Computed values

Formula  Symmetry  System  Method  Remark  Result
La2YLuPSbBi2  Pm  -  BEEF-vdW  -  enthalpy of formation -1.05 eV per atom
tetragonal BaZn3Si  I4mm, #107  -  rev-vdW-DF2  doubtful: it includes the strain energy of another functional's geometry  enthalpy of formation -0.29 eV per atom
orthorhombic Lu2Ni2Ga  Immm, #71  -  DFT (PBEsol)  -  bulk elastic modulus 112 GPa
monoclinic Pb5SnTe6  C2/m, #12  (100)-plane biaxial strain: +2.25%  rev-vdW-DF2  -  volume per atom 36.2 Å³ per atom
tetragonal NbCoIrSi2  I-4m2, #119  -  DFT (PBEsol)  -  bulk elastic modulus 231 GPa
Ba4Pb3O10  I4/mmm  -  hybrid DFT (HSE06)  -  computed bandgap 0.46 eV
cubic NaCu3TiS4  P-43m, #215  -  PET-OMat-S (machine-learned potential)  -  enthalpy of formation -0.81 eV per atom
zeta′-Au5Sn  -  -  DFT (r2SCAN)  without LO-TO splitting  top zone-centre optical mode 133 1/cm
tetragonal KNaLiVTe4  I-4, #82  -  SCAN+rVV10  -  enthalpy of formation -0.68 eV per atom
Hf2GaGe3  R-3m  -  MS2  -  near-Fermi-level density of states (DOS, window half-width ≈ 0.2 eV) 0.621 states/eV per atom
Ti2W  P-3m1  -  DFT (PBEsol)  -  basal-plane resistivity scaling figure of merit (ρ_0λ) 8.749 10⁻¹⁶ Ω m²; ρλ along the c-axis 4.495 10⁻¹⁶ Ω m²
tetragonal ScAu2Sn  P4/mmm, #123  -  hybrid DFT (HSE06)  without LO-TO splitting  top zone-centre optical mode 215 1/cm